Simulation summary

crystal; case; functional; remark; D_0 [eV]
TaO(OH)2 → Ta(OH)2 + O (gas phase); -; r²SCAN-D4//ωB97X-D3(BJ); "not checked against measurements; a ground state's spin is unsure"; 8.06
the gas-phase dissociation Nb(NtBu)H → NbH + NtBu; -; CCSD(T)//ωB97X-D3(BJ); "not checked against measurements; some of this molecule's thresholds have a large triples correction"; 5.69
ZnCl(NC4H8) → Zn(NC4H8) + Cl (gas phase); ligand: pyrrolidino; ωB97M-V//ωB97X-D3(BJ); not checked against measurements; 4.62
gas-phase dissociation Ga(NMe3) → Ga + NMe3; -; r²SCAN-D4//ωB97X-D3(BJ); not checked against measurements; 0.58
gas-phase dissociation SeCl(OEt) → SeCl + OEt; -; ωB97M-V//ωB97X-D3(BJ); "not checked against measurements; a structure keeps a stray imaginary mode"; 2.25
PtOF2 → PtF2 + O (gas phase); -; B2GP-PLYP-D3(BJ)//ωB97X-D3(BJ); not checked against measurements; 2.45
CF3I → CF2I + F (gas phase); -; r²SCAN-D4//ωB97X-D3(BJ); not checked against measurements; 4.98
the gas-phase dissociation Al(OAc) → Al + OAc; -; PBE0-D3(BJ)//ωB97X-D3(BJ); not checked against measurements; 5.12
gas-phase dissociation IrMeF2 → IrMeF + F; -; PBE0-D3(BJ)//ωB97X-D3(BJ); "not checked against measurements; a ground state's spin is unsure"; 4.52
SF2Br → SFBr + F (gas phase); -; r²SCAN-D4//ωB97X-D3(BJ); not checked against measurements; 2.48
gas-phase dissociation AlMe2(OH2) → AlMe(OH2) + CH3; -; B2GP-PLYP-D3(BJ)//ωB97X-D3(BJ); not checked against measurements; 2.08
the gas-phase dissociation TiCl2(NMe2) → TiCl(NMe2) + Cl; -; r²SCAN-D4//ωB97X-D3(BJ); not checked against measurements; 4.98
SiClBr → SiBr + Cl (gas phase); -; PBE0-D3(BJ)//ωB97X-D3(BJ); not checked against measurements; 4.35
CrO2Cl(NH2) → CrOCl(NH2) + O (gas phase); -; ωB97M-V//ωB97X-D3(BJ); "not checked against measurements; unsure, as CCSD(T) disagrees; the double hybrid and the other functionals disagree"; 3.91
gas-phase dissociation InMeCl → InCl + CH3; -; CCSD(T)//ωB97X-D3(BJ); not checked against measurements; 0.52
the gas-phase dissociation CF3CN → CF2CN + F; parent molecule: trifluoroacetonitrile; ωB97M-V//ωB97X-D3(BJ); not checked against measurements; 5.02
removal of NH3 from gaseous HfCl(NH3) to leave HfCl; -; r²SCAN-D4//ωB97X-D3(BJ); not checked against measurements; 1.19
ScOCl → ScO + Cl (gas phase); -; CCSD(T)//ωB97X-D3(BJ); not checked against measurements; 4.75
gas-phase dissociation GeMe3(dmae) → GeMe3 + dmae; dmae: 2-dimethylaminoethoxo; PBE0-D3(BJ)//ωB97X-D3(BJ); not checked against measurements; 3.73
gas-phase dissociation SeEtF → SeEt + F; -; B2GP-PLYP-D3(BJ)//ωB97X-D3(BJ); not checked against measurements; 3.41
CFClBrI → CFClI + Br (gas phase); -; ωB97M-V//ωB97X-D3(BJ); not checked against measurements; 2.45
gas-phase dissociation Mo(SiMe3)F5 → MoF5 + SiMe3; -; ωB97M-V//ωB97X-D3(BJ); "not checked against measurements; the neutral has a lower form"; 1.58
gas-phase dissociation V(OMe) → V + OCH3; -; B2GP-PLYP-D3(BJ)//ωB97X-D3(BJ); "not checked against measurements; a ground state's spin is unsure"; 3.74
the gas-phase dissociation TaO2(OH) → TaO(OH) + O; -; CCSD(T)//ωB97X-D3(BJ); not checked against measurements; 6.59
WBr6 → WBr5 + Br (gas phase); -; ωB97M-V//ωB97X-D3(BJ); "not checked against measurements; far from the other functionals"; 0.96
gas-phase dissociation ZnMe(NEt2) → ZnMe + NEt2; -; ωB97M-V//ωB97X-D3(BJ); not checked against measurements; 3.06
the gas-phase dissociation SiMeF3 → SiMeF2 + F; -; CCSD(T)//ωB97X-D3(BJ); not checked against measurements; 7.12
removal of NH2 from gaseous SiH3(NH2) to leave SiH3; -; ωB97M-V//ωB97X-D3(BJ); not checked against measurements; 4.40
gas-phase dissociation SiF3(NHMe) → SiF3 + NHMe; -; PBE0-D3(BJ)//ωB97X-D3(BJ); not checked against measurements; 4.59
SbOBr → SbBr + O (gas phase); -; B2GP-PLYP-D3(BJ)//ωB97X-D3(BJ); not checked against measurements; 4.47
splitting of HfS(g) into atomic hafnium and atomic sulfur; -; B2GP-PLYP-D3(BJ)//ωB97X-D3(BJ); "not checked against measurements; includes a large, rough spin-orbit shift; an atom's spin-orbit lowering may be too small"; 6.10
gas-phase dissociation norbornadiene → C7H7 (SMILES C1=CC2C=C[C]1C2) + H; parent molecule: bicyclo[2.2.1]hepta-2,5-diene; r²SCAN-D4//ωB97X-D3(BJ); not checked against measurements; 4.41